Computed values

At the DFT (r2SCAN) level, the Σ5 (310)[001] symmetric tilt coincidence-site-lattice boundary in CsCl-type NiAl with Cl occupying the Al site (one solute atom per 0.78 nm²) (remark: not checked against measurements; the solute relaxes over 1 Å off that site) shows a segregation energy at the most stable site, relative to a substitutional site in bulk NiAl (negative = favorable segregation) of -2.09 eV.